DFT results

Crystal, Space group, System, Method, Remark, Result
VCl3 + CH3Cl abstraction channel of the gas-phase VCl4 + CH3 reaction, -, -, ωB97X-D3(BJ), -, length of the new carbon–chlorine bond in the second reaction product 1.77 Å; Mayer bond order between the newly bonded C and Cl atoms in the second product 0.97; Hirshfeld (stockholder) charge on the second product's C atom -0.08 e
vapor-phase conversion of Ga(CH3)3 to Ga(N(CH3)2)(CH3)2 by protonolysis with HN(CH3)2 (byproduct CH4), -, -, PW6B95-D3(BJ)//ωB97X-D3(BJ), the same calculation in ωB97M-V missed its lab check on activation energies, "ΔH‡ (298 K, singlet path, vs. separated reactants) 56.6 kJ/mol"
theta-aluminum oxide, "C2/m, #12", "Mg_Al–H_i, C1-symmetric defect with net charge 0", r2SCAN, -, bond length r(H–O) in the defect centre 0.987 Å; H···O distance from the defect H atom to the nearest acceptor it points toward 1.785 Å; total magnetic moment (spin contribution) 0 Bohr magnetons
clean GaP(110) surface, -, "reaction H2Se(g) → SeH* + H* (dissociative adsorption; SeH goes to the Ga atom and H to the P atom) at two bonded surface atoms (bare Ga and bare P), A_cell = 1.25 nm²", transition-state theory on RPBE//r2SCAN+rVV10, r2SCAN+rVV10 missed its lab check on barriers, "log10 of the reaction rate per free site (s⁻¹) from the gas phase at 1 Torr and 400 °C 0.1; log10 of the reaction rate per free site (s⁻¹) from the gas phase at 1 Torr and 550 °C 0.6; log10 of the reaction rate per free site (s⁻¹) from the gas phase at 1 Torr and 700 °C 0.9; log10 surface reaction rate constant (s⁻¹, from the adsorbed state, 400 °C) 9.0; log10 surface reaction rate constant (s⁻¹, from the adsorbed state, 550 °C) 9.8; log10 surface reaction rate constant (s⁻¹, from the adsorbed state, 700 °C) 10.3"
an O vacancy with 2 N in place of 2 O beside it near the interface of orthorhombic HfO2(100) on amorphous SiO2, -, 0.7 Å into the orthorhombic HfO2 from interface 1, r2SCAN, one site in one model; a metastable level in HSE06; involves a charge at which two N have bonded as N2 or its anion; includes a wider rearrangement of the stack; its depth differs with its charge; the same calculation in HSE06 missed its lab check, (+6/+5) charge transition level above the VBM of orthorhombic HfO2 0.96 eV
an intermediate of the gas-phase ligand exchange Cu(acac)2 + Al(C2H5)3 → Cu(C2H5)(acac) + Al(C2H5)2(acac), -, "doublet, with both the old and the new bonds; acac: acetylacetonate", PW6B95-D3(BJ)//ωB97X-D3(BJ), not checked against measurements, "enthalpy minus the summed enthalpies of the isolated reactants, all at 298 K -93.5 kJ/mol"
"surface reaction cyclo[CCCHCHCHCH]* -> cyclo[CCCCHCHCH]* + H* on the (131) face of C54 TiSi2, Si/Ti-terminated, in the a < b < c setting", -, -, RPBE//rev-vdW-DF2, -, activation energy from the adsorbed reactant 1.44 eV
amorphous oxide of In and Ga in the atomic ratio 1:5, -, "O atom (bonded to 2 In and 1 Ga; to 1 In and 2 Ga without the defect; 2.80 Å from the defect) at an O vacancy holding one H (charge +1; as H on metal; the missing O was bonded to 1 In and 2 Ga; nearest metals Ga at 1.6 Å, In at 2.3 Å, Ga at 2.7 Å, Ga at 2.9 Å and Ga at 3.2 Å)", HSE06 on r2SCAN geometries, such values missed their lab check; a learned potential made the glass; includes a lasting rearrangement of the glass, ¹⁷O quadrupolar coupling constant C_Q 4.89 MHz